HSE06 run on SrAs₂O₆ (space group P6₃/mcm) finished: computed lowest direct bandgap = 5.83 eV
r2SCAN+rVV10 run on Pb₃HgBr₆ (space group C2/m) finished: average volume per atom = 31.3 Å³/atom
r2SCAN run on CeRu₆B₃ (space group P6̄) finished: average volume per atom = 13.1 Å³/atom
r2SCAN+rVV10 run on Ca4InBr2Cl (space group Cmmm) finished: magnetic moment per atom = 0.00 μ_B/atom
r2SCAN+rVV10 run on PrAl₃C₃ (space group P6₃/mmc) (remark: 4f moments left out) finished: magnetic moment per atom = 0.00 μ_B/atom
r2SCAN+rVV10 with independent particles and HSE06's gap, where absorption reaches 1 per μm run on lead tetrafluoride (space group I4₁/amd), gap: HSE06, wavelength: 589, thickness: 500 finished: photon energy at which the absorption coefficient reaches 1 μm⁻¹ = 3.58 eV
r2SCANh run on KLa₂NiO₅ (space group P2₁/c) finished: largest atomic magnetic moment = 0.81 μ_B, saturation magnetisation μ_0M_s = 0.09 T, energy gain of the FM state over the most stable alternative spin configuration = 0.0 meV per magnetic atom
r2SCAN run on LaMgNi8B2 (space group P6/mmm) finished: average volume per atom = 12.1 Å³/atom
r2SCAN+U, with Eu²⁺ and U = 5 eV run on EuSO3 (space group P21/m) finished: position of the lowest unoccupied 4f level (r2SCAN+U) = 12.4 eV, position of the highest occupied 4f level (r2SCAN+U) = 1.6 eV
PBE run on GdSc2O4 (space group Cmcm) finished: largest atomic magnetic moment = 6.67 μ_B, saturation magnetisation μ_0M_s = 0.00 T, abs(P(E_F)) = 0.0 %, energy gain of the FM state over the most stable alternative spin configuration = -5 meV per magnetic atom
the RPA on formation and cohesion (on PBEsol's orbitals) run on Pt2CuAl (space group I4/mmm) finished: RPA energy of formation ΔE_f = -0.74 eV per atom
r2SCAN run on OsBe₃ (space group I4/mmm) finished: computed E_gap = 0.07 eV